Simulation summary

Compound & Case & Functional & Remark & Adsorption energy penalty vs. the clean surface (positive = weaker binding) [eV] \\
\hline
(CH$_{3}$)$_{3}$CNH$_{2}$ on Ru(0001) precovered with C10H14 (p-cymene) at 0.6 per nm² & 1.59 nm² cell, cymene: p-cymene & r2SCAN+rVV10//rev-vdW-DF2 & the same calculation in rev-vdW-DF2 missed its lab check on clean surfaces; the clean surface's cell may differ in width & 0.20 \\
CH$_{3}$C(O)CC(CH$_{3}$)O on Mo(110) with 11.4 preadsorbed O atoms per nm² & supercell area of 1.75 nm² & rev-vdW-DF2 & this method missed its lab check on clean surfaces; the layer has a lower arrangement that the search missed; the clean surface's cell may differ in width & 1.37 \\
SiH$_{4}$* on Si-terminated CoSi$_{2}$(111) at a preadsorbed Cp coverage of 2.7 nm⁻² & supercell area of 1.49 nm² & r2SCAN+rVV10//rev-vdW-DF2 & the same calculation in rev-vdW-DF2 missed its lab check on clean surfaces; the search may have missed a lower arrangement of the layer; the clean surface's cell may differ in width & -0.04 \\
MoO2Cl2 adsorbed on Si-terminated Mo3Si(110) precovered with 3.7 N(CH3)2 per nm² & 1.35 nm² cell & r2SCAN+rVV10//rev-vdW-DF2 & the same calculation in rev-vdW-DF2 missed its lab check on clean surfaces; the layer rearranges into a higher form than its reference, and a lower one may exist; it may split as it lands; the search may have missed a lower arrangement of the layer & 0.13 \\
AlI$_{3}$ on Al/Sc-terminated Al$_{3}$Sc(111) with 2.5 Me-amd nm⁻² preadsorbed & 2.03 nm² cell, Me-amd: N,N'-dimethylacetamidinate & optB88-vdW//rev-vdW-DF2 & the same calculation in rev-vdW-DF2 missed its lab check on clean surfaces; an adsorbed state may be short-lived; it may split as it lands; the clean surface's cell may differ in width & 0.38 \\
SiH$_{3}$SiHSiH$_{3}$ adsorbed on the Co/Si-terminated (100) surface of CoSi at an acetylacetonate precoverage of 2.6 nm⁻² & 1.56 nm² cell, acac: acetylacetonate & rev-vdW-DF2 & this method missed its lab check on clean surfaces; the clean surface's cell may differ in width & 2.21 \\
(CH3)2NNH2 adsorbed on Ir(111) precovered with 2.5 Me-amd per nm² & 1.61 nm² cell, Me-amd: N,N'-dimethylacetamidinate & rev-vdW-DF2 & this method missed its lab check on clean surfaces; the clean surface's cell may differ in width & 0.81 \\
COOH adsorbed on the (111) face of rhodium with an existing adlayer of 1.9 EtCp/nm² & supercell area of 1.57 nm² & optB88-vdW//rev-vdW-DF2 & the same calculation in rev-vdW-DF2 missed its lab check on clean surfaces; the clean surface's cell may differ in width & -0.07 \\
Mo((CH3)3CN)2(N(CH3)2)2 adsorbed on Si-terminated tetragonal MoSi2(112) precovered with 3.6 I per nm² & supercell area of 1.65 nm² & rev-vdW-DF2 & this method missed its lab check on clean surfaces; it binds differently on the clean surface & 0.45 \\
SiH$_{2}$I$_{2}$ adsorbed on Ni-terminated δ-Ni$_{2}$Si(100) (axes b < a < c) precovered with 5.7 CO per nm² & supercell area of 1.05 nm² & RPBE//rev-vdW-DF2 & the same calculation in rev-vdW-DF2 missed its lab check on clean surfaces; the layer rearranges into a higher form than its reference, and a lower one may exist; it may split as it lands; an adsorbate has partly split; an adsorbed state may be short-lived & 1.26 \\
AlCl3 adsorbed on Al/Rh-terminated RhAl(110) precovered with 11.9 F per nm² & 1.01 nm² cell & r2SCAN+rVV10//rev-vdW-DF2 & the same calculation in rev-vdW-DF2 missed its lab check on clean surfaces; the surface itself rearranges; the layer rearranges into a lower form than its reference; an adsorbed state may be short-lived; it may split as it lands; may include a further rebuilding of the surface; it binds differently on the clean surface & 0.13 \\
Al(CH3)2 adsorbed on Al-terminated RuAl(100) precovered with 16.7 O per nm² & 1.07 nm² cell & RPBE//rev-vdW-DF2 & the same calculation in rev-vdW-DF2 missed its lab check on clean surfaces; the surface itself rearranges; the layer rearranges into a lower form than its reference; an adsorbed state may be short-lived; it binds differently on the clean surface & -2.38 \\
Cu(P(CH3)3)(acac) adsorbed on Al-terminated θ-CuAl2(001) precovered with 8.2 O per nm² & 1.83 nm² cell, acac: acetylacetonate & optB88-vdW//rev-vdW-DF2 & the same calculation in rev-vdW-DF2 missed its lab check on clean surfaces; the surface itself rearranges; the layer rearranges into a lower form than its reference; it may split as it lands; a bond is so stretched that an adsorbate may be little more than its pieces; the search may have missed a lower arrangement of the layer; it binds differently on the clean surface & 0.14 \\
WF$_{6}$ adsorbate on a tetragonal WSi$_{2}$(112) slab with Si termination and a pre-existing Cl adlayer of 6.4 atoms nm⁻² & supercell area of 1.24 nm² & rev-vdW-DF2 & this method missed its lab check on clean surfaces; the surface itself rearranges; the layer has a lower arrangement that the search missed; may include a further rebuilding of the surface; it binds differently on the clean surface & 0.69 \\
SiHCl$_{3}$ on Br-covered, Si-terminated TiSi$_{2}$(111) (C54 phase, Br coverage 8.8 nm⁻²) & supercell area of 1.36 nm² & r2SCAN+rVV10//rev-vdW-DF2 & the same calculation in rev-vdW-DF2 missed its lab check on clean surfaces; the surface itself rearranges; a pose with a barely broken bond is lower; an adsorbed state may be short-lived; the layer has a lower arrangement that the search missed; the search may have missed a lower arrangement of the layer; may include a further rebuilding of the surface; the layer is metastable & 0.00 \\
SiH$_{3}$Cl on Ni/Si-terminated NiSi(111) + 0.6 iPr-dad/nm² precoverage & 1.54 nm² cell, iPr-dad: 1,4-diisopropyl-1,4-diazabutadiene & RPBE//rev-vdW-DF2 & the same calculation in rev-vdW-DF2 missed its lab check on clean surfaces; an adsorbed state may be short-lived; the clean surface's cell may differ in width & -0.08 \\